DFT results

crystal & symmetry & system & functional & remark & result \\
\hline
buckled-dimer p(2×2) phase of the clean Si$_{0.5}$Ge$_{0.5}$ (100) face & - & reaction PH2(tBu) → PH2* + tBu* (PH2(tBu) = (tert-butyl)phosphine), 1.22 nm² cell & HSE06-D3(BJ)//r2SCAN+rVV10 & r2SCAN+rVV10 missed its lab check on barriers; a lower path may exist; one random arrangement of the alloy & activation energy E$_a$ referenced to the adsorbed state 2.91 eV; E$_{TS}$ relative to the separated reactants 0.94 eV \\
amorphous phase of Si$_3$N$_4$ & - & reaction Si-N + NH3 → Si-NH2 + H-N of one molecule with one Si-N bond, at one 1.74 Å bond picked as typical, with the attacked Si bonded to 4 N, and the leaving N to 3 Si at angles of 109° and 130° to the bond, in the product & r2SCAN+rVV10 & a learned potential made the glass; other bonds change too; the attacked bond doesn't fully break & q$_{Bader}$(attacked Si) 3.10 e; Bader charge of the leaving nitrogen -2.07 e; Bader charge q of the N from the incoming molecule -1.62 e; AIM charge on the hydrogen atom being transferred 0.47 e \\
underdense amorphous InGaZnO$_4$ of density 5.24 g/cm³ & - & In atom (with a share of the trapped electrons; neighbours O at 2.08, 2.12 and 2.15 Å; nearest metal In at 2.96 Å; 5.43 Å from the defect) at interstitial H (charge -1; as a hydroxyl; nearest metals Ga at 2.5 Å, In at 2.6 Å, Zn at 2.8 Å, In at 3.0 Å and In at 3.1 Å) & r2SCAN & such values missed their lab check, which had only other elements; a learned potential made the glass; metals trap two of the electrons, and in HSE06 such forms are almost never as stable as charge +1 & C_Q(¹¹⁵In) -256 MHz; η$_Q$ 0.32 \\
In-substituted Al$_{0.83}$Sc$_{0.17}$N in the zinc blende structure, with an In cation site fraction of 4.17% & - & stress-free, one quasi-random Al38Sc8In2N48 cell & HSE06 on r2SCAN+rVV10 geometries & this method missed its lab check & computed band gap E$_g$ (counting any defect levels) 4.26 eV \\
isolated neutral V–Cr atom pair & - & lowest electronic state found, spin-unrestricted & scalar-relativistic r2SCAN & - & net number of unpaired electrons at 0.25 Å 1; net number of unpaired electrons at 0.3 Å 1; net number of unpaired electrons at 0.35 Å 3; net number of unpaired electrons at 0.4 Å 3; net number of unpaired electrons at 0.45 Å 3; net number of unpaired electrons at 0.5 Å 3 \\
H$_2$O$_2$-induced oxidation in water of the Ga–As linkage in a GaCl$_2$(H$_2$O)–AsH$_2$ cluster representing GaAs & - & 3 further explicit waters, etchant at 1 mol/L, multistep oxidation & PBE0-D3(BJ)/SMD//B3LYP-D4 & this method missed its lab check; in ωB97M-V/SMD it lies below a neighboring minimum, so is no barrier from that side; includes the metal's uptake of water; the metal may hold too few waters & Gibbs energy at 25 °C of the second transition state, where the gallium–arsenic bond breaks, referenced to infinitely separated reactants -260.9 kJ mol⁻¹ \\
wurtzite AlN with Sb on 16.7% of the cation sites & - & stress-free, one quasi-random Al40Sb8N48 cell, single domain & HSE06 & not checked against measurements & piezoelectric stress constant e33 1.03 C m⁻²; piezoelectric stress constant e31 -0.08 C m⁻²; piezoelectric stress constant e15 -0.12 C m⁻²; e$_{31}$,f -0.38 C m⁻² \\
fragmentation of adsorbed Al(CH$_3$)$_3$ into Al(CH$_3$)$_2$ and CH$_3$ adspecies on Al-terminated RuAl(100) & - & - & harmonic transition-state theory on RPBE//rev-vdW-DF2 & - & log10 k$_{fwd}$ (s⁻¹) at 200 °C 4.7; log10 k$_{fwd}$ (s⁻¹) at 300 °C 6.3; log10 k$_{fwd}$ (s⁻¹) at 400 °C 7.3; log10 of the reverse reaction rate per site in s⁻¹ at unit coverages and 300 °C 6.7; log10 of the reactive uptake coefficient per gas-surface collision at T = 300 °C -8.3 \\
gaseous HfCp2Br & - & name: bromobis(cyclopentadienyl)hafnium & ωB97M-V without VV10//ωB97X-D3(BJ) & - & total dipole moment 3.48 D \\
dissociative electron capture by gaseous SFBr to give SF + Br⁻ & - & - & ωB97M-V//ωB97X-D3(BJ) & not checked against measurements & E$_{th}$ (thermochemical, 0 K) -0.97 eV \\
the reaction cyclo[C(CHCH2)CHCHCHCH]* + O* → cyclo[C(CHCH)CHCHCHCH]* + OH* on Ru(10-11) & - & - & RPBE//rev-vdW-DF2 & not checked against measurements & reaction energy with each species adsorbed separately 0.38 eV \\
rutile MgF$_2$ & No. 136 & P$_\text{i}$ defect, in the growth that favours it most, with chemical potentials relative to the elements of 0 eV for P & r2SCAN with HSE06 band edges & a lower state may be missing; not checked against measurements & ΔE$_f$(q = +1) with the Fermi energy at the VBM 1.60 eV; ΔE$_f$(q = 0) with the Fermi energy at the VBM 7.45 eV; ΔE$_f$(q = -1) with the Fermi energy at the VBM 13.93 eV; ΔE$_f$(q = -2) with the Fermi energy at the VBM 22.01 eV; midgap formation energy 6.34 eV \\
reaction Ti(N(CH3)2)2(NH)Cl* → Ti(N(CH3)2)2NCl* + H* on N/Ti-terminated TiN(100) & - & - & harmonic transition-state theory on rev-vdW-DF2 & this method missed its lab check on barriers & log10 k$_{fwd}$ (s⁻¹) at 200 °C -3.0; log10 k$_{fwd}$ (s⁻¹) at 300 °C -0.3; log10 k$_{fwd}$ (s⁻¹) at 400 °C 1.7; log10 of the reverse reaction rate per site in s⁻¹ at unit coverages and 300 °C 6.8 \\
the gas-phase dissociative ionization e⁻ + i-C3F7 → C3F6 + F⁺ + 2 e⁻ & - & parent molecule: heptafluoroisopropyl radical & ωB97M-V//ωB97X-D3(BJ) & not checked against measurements & E$_{th}$ (thermochemical, 0 K) 20.26 eV \\
alpha-GeTe & R3m & Li on Ge's site, with the pure elements as reservoirs & r2SCAN+rVV10 with HSE06 band edges & not checked against measurements & midgap formation energy -1.99 eV; stable charge state q at midgap E$_F$ -1 e \\
sinoite (Si$_2$N$_2$O) & - & Sn$_\text{Si}$ defect, charge -1, spin 1/2, about C1 symmetry, nucleus: Si with 1 O at 1.62 Å and 3 N at 1.72 to 1.75 Å, 3.02 Å from the atom with the most spin & r2SCAN on HSE06 geometries & this charge is never the stable one; the isotropic part lacks core polarization & A$_{iso}$(²⁹Si) 11.0 MHz; ²⁹Si anisotropic HFCC A$_{aniso}$ (A∥ = A$_{iso}$ + 2A_aniso) -0.81 MHz \\
gaseous RuF5⁺ & - & triplet, cation of: ruthenium pentafluoride & PBE0-D3(BJ)//ωB97X-D3(BJ) & the singlet is spin-contaminated, so the true gap is probably about twice this & electronic energy difference (singlet minus triplet) 0.30 eV \\
amorphous SiO2 with 4.1 OH per nm² & - & surface Si atom (bonded to 4 O, and to N of the adsorbate; 1.5 Å below the adsorbate-free surface's top heavy atom) beside intact adsorbed Al(NMe2)3, coverage 0.69 per nm² & PBEsol ΔSCF on r2SCAN+rVV10 geometries & its lab check passed, but had no case like this; one small patch, and a learned potential made the glass; the surface is metastable, as it has a lower form; at best metastable, as a reacted form is lower & Si 2p3/2 binding energy (referenced to the vacuum level of the adsorbate-free surface, calibrated to one measured line) 108.38 eV; XPS chemical shift of Si 2p3/2 from the substrate component -0.21 eV \\
interstitial B at the (112)[1-10] symmetric tilt grain boundary in C11b WSi$_2$ & - & one solute atom per 0.82 nm² & r2SCAN & not checked against measurements & free-surface minus interface segregation energy per solute atom (Rice-Wang, negative = embrittling), with the most stable site on either fracture surface -0.61 eV; ΔW$_{sep}$ (solute at its lowest-energy fracture-surface site) -0.12 J/m2; solute segregation energy to the free surface of WSi$_2$, interstitial bulk reference, most favourable site on either fracture surface (negative favours segregation) -2.87 eV \\
the gas-phase dissociative electron attachment e⁻ + ZrMeCl3 → ZrMeCl2 + Cl⁻ & - & - & CCSD(T)//ωB97X-D3(BJ) & not checked against measurements & E$_{th}$ (thermochemical, 0 K) 1.60 eV \\
OH-terminated amorphous WO$_3$ (4.1 groups/nm², a model for natively oxidized W) compared to OH-terminated amorphous HfO$_2$ (6.7 groups/nm²) & - & initial uptake of MoO2Cl2 after the inhibitor (dimethylamino)trimethylsilane (100 Pa; a full layer wherever it stays), precursor at 10 Pa & transition-state theory on optB88-vdW//r2SCAN+rVV10 (no better than guessing on published processes) & r2SCAN+rVV10 missed its lab check on sticking probabilities; first steps on ideal surfaces, not a film's selectivity; one patch of a glass that a learned potential made; this approach missed its lab check on selectivity; uptake on oxidised W is rough & log₁₀(r(oxidised W)/r(HfO$_2$)), T = 250 °C -13.2 \\
MgPd$_5$P & No. 123 & (100) top surface, current along [010], single crystal with fully diffuse surfaces & r2SCAN + a Boltzmann size-effect model & not checked against measurements; its bulk resistivity comes from a calculation that missed its lab check & resistivity of a 5 nm wide square wire at 295 K 44.5 uOhm cm; resistivity of a 10 nm wide square wire at 295 K 28.7 uOhm cm; resistivity of a 20 nm wide square wire at 295 K 20.5 uOhm cm \\
the Σ35 (513)[11-2] symmetric tilt grain boundary in CsCl-type NiAl & - & - & r2SCAN & not checked against measurements & grain boundary energy 1.326 J/m2; area-normalised excess volume 0.38 Å \\
amorphous HfO2 with 6.7 OH per nm² & - & reaction [C11H19O2]* + HfCl4 → Cl* + [C11H19O2]HfCl3* at a full inhibitor layer of 2,2,6,6-tetramethyl-3,5-heptanedione (enol) (bound by Hthd + OH* → C11H19O2* + H2O; 1.7 per nm²), 1.19 nm² cell & optB88-vdW//r2SCAN+rVV10 & not checked against measurements; in the adsorbed product the ligand only bridges to the surface; one patch of a glass that a learned potential made & reaction energy to the adsorbed products, relative to the separated reactants -1.00 eV \\
R-type WSe$_2$ homobilayer with AbA BcB stacking & - & under a vertical pressure of 4 GPa, sites lettered from the bottom, anions in capitals & optB86b-vdW & not checked against measurements; sensitive to the choice of valence shells & vertical separation between the closest atomic planes of neighboring layers 2.852 Å \\
LuRu & No. 221 & - & r2SCAN + SOC & not checked against measurements & ballistic conductance per unit area across the (001) plane 0.985 ×10¹⁵ S/m²; ballistic conductance per unit area across the (110) plane 1.09 ×10¹⁵ S/m²; ballistic conductance per unit area across the (111) plane 1.11 ×10¹⁵ S/m²; average Sharvin conductance per unit area over all plane orientations 1.07 ×10¹⁵ S/m² \\
SiF$_3$-SiH$_3$ in an aqueous medium & - & before any attack on the bond shown by the dash & ωB97M-V/SMD//B3LYP-D4 & - & Wiberg bond index of the Si–Si bond to the leaving group 0.93; central Si atomic charge (IAO) 1.70 e; IAO partial charge of the leaving silicon atom 0.36 e; HOMO energy level (E$_{HOMO}$) -11.341 eV; ε$_{LUMO}$ (orbital may be diffuse) 0.839 eV \\
0°-aligned HfS$_2$-on-ZrS$_2$ heterobilayer with AbC-BcA stacking order & - & sites lettered from the bottom, anions in capitals, strained to a common lattice & rev-vdW-DF2 & not checked against measurements; sensitive to the choice of valence shells & ΔE$_{stack}$ vs. AbC AbC 27.92 meV per unit cell; vertical separation between the closest atomic planes of neighboring layers 3.081 Å \\
Si$_3$Ge (space group P-4m2) in which As replaces 0.694% of the Si atoms (2.5×10²⁰ cm⁻³) & - & ordered alloy, periodic array of neutral dopants, site beside 2 Si and 2 Ge, at the undoped r2SCAN lattice, site symmetry mm2, no spin-orbit coupling & TASK on r2SCAN geometries & the same calculation in HSE06 missed its lab check; another form is close in energy, and other methods may prefer it & computed shift in band-gap energy when the undoped host is given as many electrons, balanced by a uniform positive background charge -0.010 eV \\
AlH(CH3)2 adsorbed on Al/Co-terminated CoAl(110) & - & - & rev-vdW-DF2 & some starts fell apart, so it may be short-lived & d$_{min}$(Al–Co), adsorbate Al to surface Co 2.54 Å; shortest adsorbate-surface Al-Al bond length 2.88 Å; d$_{min}$(H–Co), adsorbate H to surface Co 1.53 Å; intramolecular Al–C bond length of the adsorbed species 1.99 Å; intramolecular Al–H bond length of the adsorbed species 1.98 Å \\
fcc Ir & Fm-3m & Sn on Ir's site next to a vacancy of Ir, in the lowest form on its migration path & RPBE & the same calculation in PBEsol missed its lab check & lowest eigenvalue of the elastic dipole tensor (positive for lattice expansion) -3.0 eV; intermediate eigenvalue of the elastic dipole tensor (positive for lattice expansion) 1.0 eV; maximum eigenvalue of the elastic dipole tensor P$_{ij}$ (positive = expansive) 1.8 eV \\
regular Hf-O bond near the a-HfO$_2$/a-InGa$_3$Zn$_2$O$_8$ interface & - & 3.0 Å into the amorphous HfO2 from interface 1, total charge 0, reaction: Hf-O + H2 → Hf-H + H-O & r2SCAN & one path at one site in one model; the reactants have a lower arrangement; the products have a lower arrangement; not checked against measurements & reaction energy 0.16 eV \\